First-principles data

HfZrO4 [Pc], Mg on Hf's site next to a vacancy of O, on the O site with 2 Hf + 1 Zr neighbours at a mean 2.11 Å, net spin 1 μB at charge -1 and 0 μB at charge -2, in a metastable form at charge -2
functional: HISS
remark: this method missed its lab check
(-1/-2) charge transition level above the VBM: 5.49 eV
(-1/-2) charge transition level below the CBM: 1.00 eV

cubic TiSrO<sub>3</sub>, iridium substituting for strontium
functional: HSE06
remark: spin-orbit coupling matters here, and is left out; less sure for a partly filled d or f shell; an unsure finite-size correction; the host's gap is unsure
(+5/+4) charge transition level above the VBM: 0.42 eV
(+5/+4) charge transition level below the CBM: 2.91 eV